DFT results

A Cl atom (bonded to Ti, and to Hf of the surface; one of 2 alike) of intact adsorbed TiCl4 on hydroxylated monoclinic HfO2(-111) surface (2.3 terminal OH/nm², 2.3 bridging OH/nm²) (adsorbate coverage of 0.76 per nm²) was studied in r2SCAN ΔSCF on r2SCAN+rVV10 geometries (remark: its lab check passed, but had no case like this; a bond of the surface opens), where its binding energy Eb of the chlorine 2p3/2 level with respect to the vacuum level of the surface without adsorbates (calibrated to one measured line) equals 203.88 eV.
gaseous Si(OEt) (name: ethoxosilicon) was studied in ωB97M-V//ωB97X-D3(BJ), where its Si 3p weight in the excess-electron MO of the relaxed anion equals 88 %, its O 2p weight in the excess-electron MO of the relaxed anion equals 8 %, its residual weight of the relaxed anion's extra-electron orbital after projecting out the occupied free-atom shells equals 4 % and its root-mean-square radius of the excess electron's orbital at the optimized anion geometry equals 2.2 Å.